bixbyite In2O3 in Ia-3, Zn on In's site next to a vacancy of O, in its lowest form at each charge by HSE06 (remark: not checked against measurements) -> change in charged-state formation energy at E$_{F}$ = VBM, q = +1, hydrostatic ΔV/V = -1.5% -32 meV, change in charged-state formation energy at E$_{F}$ = VBM, q = +1, hydrostatic ΔV/V = +1.5% 20 meV, formation energy shift for q = +1 at E$_{F}$ = E$_{V}$ under -2% in-plane biaxial strain on (001), energetically preferred orientation -48 meV, formation energy shift for q = +1 at E$_{F}$ = E$_{V}$ under +2% in-plane biaxial strain on (001), energetically preferred orientation 19 meV, formation energy at -1% strain under [110] uniaxial stress relative to the unstrained crystal, charge state +1, energetically most favourable orientation, Fermi level at the valence band maximum -38 meV, formation energy at +1% strain under [110] uniaxial stress relative to the unstrained crystal, charge state +1, energetically most favourable orientation, Fermi level at the valence band maximum -27 meV
La-doped HfO$_{2}$/SiO$_{2}$ gate stack on Si(001), Si atom (bonded to 1 B at 2.08 Å and 3 Si at 2.38 to 2.46 Å; bonded to the added B; 1.6 Å into the Si from the Si/SiO2 interface at the channel's lower face) at a Si dangling bond (backed by two Si and one O) with B in place of the Si (charge 0; 1.0 Å into the Si from the Si/SiO2 interface at the channel's lower face) in a stack by HSE06 ΔSCF (remark: atoms' shifts narrowly missed their lab check; one small model of the interface; the frozen core made Si's shifts 12% too large in test molecules) -> Si 2p chemical shift relative to the same atom in the absence of the defect -0.04 eV
tetragonal (P42/nmc) HfO2 with Si on 3.12% of the cation sites and Sn on 3.12% of the cation sites, stress-free, one quasi-random Hf30SiSnO64 cell by r2SCAN+rVV10 (remark: this method missed its lab check; the tetragonal cell is distorted, and is tetragonal only on average) -> energy relative to the polar orthorhombic Pca2_1 phase 16.8 meV per formula unit
cubic SrTiO3 (Pm-3m) with Zr on 12.5% of the Ti sites (2.1×10²¹ cm⁻³), periodic array of neutral dopants, at the undoped r2SCAN lattice, no spin-orbit coupling by HSE06 on r2SCAN geometries (remark: not checked against measurements; forms that distort the whole host were lower) -> doping-induced valence band edge shift (aligned at the host cores) -0.059 eV, VBM spectral weight 99 %, Zr contribution to the valence band maximum 0.0 %, conduction-band shift ΔE$_{c}$ relative to the undoped crystal, aligned at the host cores 0.064 eV, Bloch spectral weight of the CB edge 76 %, zirconium character of the conduction band edge 1.0 %
Al(dmap)Cl2 adsorbed on Al-terminated Ni2Al3(10-11), dmap: 1-dimethylamino-2-propoxide by rev-vdW-DF2 (remark: this method missed its lab check on binding energies) -> ΔG of adsorption at 200 °C and a pressure of 10 Pa, harmonic adsorbate model -0.68 eV, ΔG of adsorption at 300 °C and a pressure of 10 Pa, harmonic adsorbate model -0.40 eV, ΔG of adsorption at 400 °C and a pressure of 10 Pa, harmonic adsorbate model -0.12 eV
Nb (niobium) in Im$\bar{3}$m, cubic, Nb-site Sn impurity at the edge dislocation (b = 1/2⟨111⟩), slip vector 1/2⟨111⟩ on (110), line sense along ⟨112⟩, one defect per 8.0 Å of dislocation length by PBEsol -> d$_{NN}$(Sn) in the bulk 2.91 Å, Löwdin charge of Sn in the bulk -0.38 e
reaction Al(C2H5)3* → Al(C2H5)2* + C2H5* on Al-terminated γ-TiAl(110) precovered with 3.7 N(CH3)2 per nm², lateral cell area: 1.37 nm² by harmonic transition-state theory on rev-vdW-DF2 (remark: this method missed its lab check on clean surfaces' barriers; the barrier may be far too high, as the path may not begin at the reactant's lowest pose; the layer rearranges into a higher form than its reference, and a lower one may exist; getting through the layer probably has a higher barrier; may be too fast, as any rise to the separated fragments isn't counted) -> common logarithm of the reaction probability per surface collision from the gas phase at 300 °C, layer blocking not included -9.1
clean InAs(110) surface, etch step SF4(g) → 2 F (each on 1 In) + SF2 (on 1 As) (SF4 breaking its S-F bond), A = 1.57 nm² per surface cell by HSE06-D3(BJ)//r2SCAN+rVV10 (remark: not checked against measurements; the saddle may be that of another motion) -> forward activation energy, relative to the initial state (IS) 0.19 eV, energy of the TS referenced to the separated reactants -0.41 eV, E$_{b}$,rev 0.77 eV
(010) YF$_{3}$ with one additional YF$_{3}$ unit, added Y atom (originally bonded to 6 F), A = 1.66 nm² per surface cell by r2SCAN+rVV10 -> q$_{Bader}$(Y) 2.36 e, shortest bond length between the Y atom and the surface 2.11 Å
4H-silicon carbide, Pt replacing Si, 4H polytype, charge -2, spin 1, on the hexagonal site of Si, about C3v symmetry, nucleus: Pt with 4 C at 2.09 to 2.13 Å, part of the defect and with the most spin by r2SCAN on HSE06 geometries (remark: transition-metal guests' couplings missed their lab check; the ground state is unsure; much of the isotropic part may be the PAW potential's error; the orbital term is left out, and may be large; in a test radical the isotropic part was over 25% off the all-electron value) -> ¹⁹⁵Pt isotropic hyperfine constant -354 MHz
an extra Pb atom in hydrogenated amorphous silicon nitride (SiN:H) with 20% H, charge 0, mean over cells by HSE06 on r2SCAN geometries (remark: not checked against measurements; the glass is a bond-switching model; a saddle is unconfirmed; the guest binds to a flaw of the glass in some cells; a lower path may be missing) -> energy barrier to migrate 10 Å from the most stable site 3.39 eV
amorphous In-Ga-Zn oxide (In:Ga:Zn = 2:1:2), O atom (neighbours Ga at 1.88 Å (which has 4 O), Ga at 1.90 Å (4 O), Zn at 2.04 Å (4 O), In at 2.29 Å (5 O)), defect-free, quenched sample 5, 1 eV broadening, energy scale calibrated to ZnO's measured peak by r2SCAN with half a core hole (remark: such values missed their lab check; a learned potential made the glass) -> O K-edge XANES onset energy at σ = 0.25 Mb 532.79 eV, O K-edge absorption centroid position in the 528–548 eV window 539.25 eV, X-ray absorption peak energy E$_{p}$ (O K edge, 1st of 2 peaks) 535.6 eV, energy of the 2nd of 2 maxima in the oxygen K-edge X-ray absorption spectrum 539.1 eV
amorphous In-Ga-O with In:Ga = 2:1, O atom (neighbours In at 2.07 Å (which has 5 O), In at 2.11 Å (7 O), In at 2.27 Å (7 O), In at 2.42 Å (6 O)), pristine structure from quench run 5, 1 eV line broadening, absolute energy scale set by the measured peak of ZnO by LAK with a full core hole on r2SCAN geometries (remark: such values missed their lab check; a learned potential made the glass) -> O K-edge XANES onset energy at σ = 0.25 Mb 531.18 eV, O K-edge absorption centroid position in the 528–548 eV window 538.58 eV, X-ray absorption peak energy E$_{p}$ (O K edge, 1st of 4 peaks) 533.1 eV, energy of the 2nd of 4 maxima in the oxygen K-edge X-ray absorption spectrum 536.6 eV, photon energy at the 3rd of 4 O K-edge absorption maxima 538.5 eV, energy of the 4th of 4 peaks in the oxygen K-edge X-ray absorption spectrum 544.5 eV
wurtzite zinc oxide in P6$_{3}$mc, hexagonal, Na replacing Zn next to interstitial Li, q = 0 by r²SCAN -> net Bader charge of one zinc atom located 4.2 Å from the centre of the defect 1.26 e
a single Hf adatom on Cu(110) by transition-state theory on PBEsol with r2SCAN+rVV10's prefactor (remark: the same calculation in r2SCAN+rVV10 missed its lab check on barriers; the adatom is metastable, as it's lower once it enters or rearranges the surface; the adatom is partly embedded, or the surface buckles under it; the prefactor is assumed, and may be tenfold off; only a scale, as the barrier is under 3 kT) -> adatom-surface atom exchange rate per path at 25 °C 6.2e+11 s⁻¹, adatom-surface atom exchange rate per path at 100 °C 8.2e+11 s⁻¹, adatom-surface atom exchange rate per path at 250 °C 1.1e+12 s⁻¹, adatom-surface atom exchange rate per path at 400 °C 1.3e+12 s⁻¹
hydroxylated (010) surface of β-Ga$_{2}$O$_{3}$ with OH densities of 5.8 nm⁻² (terminal) and 5.8 nm⁻² (bridging), surface O atom (bonded to H and Ga, and to Zn of the adsorbate; level with the adsorbate-free surface's top heavy atom; one of 2 alike) beside the adsorbed product of the step O-ZnEt* + H2O → O-Zn(OH)* + C2H6 (earlier: ZnEt2 binds at O-H and loses Et as C2H6), θ = 0.73 nm⁻² by PBEsol ΔSCF on r2SCAN+rVV10 geometries (remark: its lab check passed, but had no case like this; the product may have lower forms) -> O 1s BE (vs. E$_{vac}$ of the adsorbate-free surface, one-point calibration to experiment) 537.24 eV, ΔBE(O 1s) vs. the substrate peak 1.47 eV
RhSi in Pnma, Li migration by the vacancy mechanism, on Si's site, paired with a vacancy of Si, axes b < a < c by PBEsol on r2SCAN geometries (remark: not checked against measurements) -> solute–vacancy binding energy (positive = attractive) 0.12 eV
CpH(ads) → Cp(ads) + H(ads) on Al-terminated NiAl(100) by rev-vdW-DF2 (remark: this method missed its lab check) -> E$_{a}$ from the adsorbed reactant 1.16 eV, E$_{TS}$ relative to the gas-phase reactant -1.53 eV
bare C54-TiSi2(001), O atom (bonded to C, and to Ti of the surface; one of 4 alike) of intact adsorbed dicobalt hexacarbonyl tert-butylacetylene, coverage 0.64 per nm² by r2SCAN ΔSCF on r2SCAN+rVV10 geometries (remark: not checked against measurements; the thin slab distorts; the surface is metastable, as it has a lower form; partly dissociated, with a bond stretched by over 18%) -> ΔE$_{B}$(O 1s) + Φ(adsorbate-free surface), relative to gaseous Co2(CO)6(HC≡CtBu), O bonded to C -5.06 eV, initial-state part of the O 1s shift (relative to O bonded to C in gaseous CCTBA, after adding the adsorbate-free surface's work function) -2.11 eV, final-state (screening) part of the O 1s shift (relative to O bonded to C in gaseous CCTBA, after adding the adsorbate-free surface's work function) -2.95 eV
the reaction SiHCl3* → SiCl3* + H* on Si-terminated tetragonal MoSi2(112) precovered with 5.6 I per nm², 1.24 nm² cell by harmonic transition-state theory on optB88-vdW//rev-vdW-DF2 (remark: the same calculation in rev-vdW-DF2 missed its lab check on clean surfaces' barriers; the barrier may be too high, as the path starts above the reactants' lowest state; the surface itself rearranges; the layer rearranges into a higher form than its reference, and a lower one may exist; the search may have missed a lower arrangement of the layer; may be too fast, as any rise to the separated fragments isn't counted) -> common logarithm of the reaction probability per surface collision from the gas phase at 300 °C, layer blocking not included -19.2
gas-phase dissociation As(NHMe)3 → As(NHMe)2 + NHMe by ωB97M-V//ωB97X-D3(BJ) (remark: not checked against measurements) -> bond dissociation energy D_0 2.75 eV
cleavage of the Si–N bond of the silicon nitride cluster model SiF$_{3}$-NHSiH$_{3}$ by H$_{3}$PO$_{4}$ in aqueous solution, extra explicit waters: 2, etchant: 1 M, mechanism: associative by LC-ωPBE-D3(BJ)/SMD//B3LYP-D4 (remark: this method missed its lab check) -> Gibbs free energy of association of the separated reactants into the reactant complex at 25 °C 27.0 kJ mol⁻¹, relative free energy ΔG of the adduct IM1 at 25 °C (separated reactants taken as zero) 3.7 kJ mol⁻¹, G(TS2) − G(separated reactants) for H transfer at 25 °C 17.1 kJ mol⁻¹, G$_{rel}$ of intermediate 2 (adduct, 25 °C, reference: reactants at infinite separation) -14.5 kJ mol⁻¹, relative free energy of the product complex (PC) at 25 °C, with the sum of the isolated reactants set to zero -47.4 kJ mol⁻¹
diamond-cubic germanium, interstitial Ti, at the measured lattice, charge +1, spin 3/2, about Td symmetry, nucleus: Ge with 4 Ge at 2.44 to 2.45 Å, 4.71 Å from the atom with the most spin, mean of 12 alike by HSE06 (remark: the isotropic part lacks core polarization) -> ⁷³Ge hyperfine principal value A$_{1}$ (ordered by increasing magnitude) -0.35 MHz, ⁷³Ge A-tensor principal component (second largest in magnitude) -0.43 MHz, largest-magnitude principal value of the ⁷³Ge hyperfine tensor -0.50 MHz
O-vacancy–Cl complex near the SiO$_{2}$/Si$_{0.75}$Ge$_{0.25}$(001) interface (Si$_{0.75}$Ge$_{0.25}$ strained to Si), 0.3 Å from interface 1 on the Si$_{0.75}$Ge$_{0.25}$ side by HSE06 (remark: one site in one model; shallow levels aren't counted) -> lowest-energy charge state with the Fermi level at the Si$_{0.75}$Ge$_{0.25}$ valence band edge 1 e, stable charge state at the CBM of Si$_{0.75}$Ge$_{0.25}$ -1 e